When Nb2AsP (Cm) is calculated with r²SCAN, the energy difference ΔE with respect to the Cc ordered configuration is 4.851 meV atom⁻¹.
We ran GGA-PBE on SnSi2Ge3 (Cm) (ordered, space group Cm) and found that its energy difference ΔE with respect to the Cc ordered configuration is 17.25 meV atom⁻¹.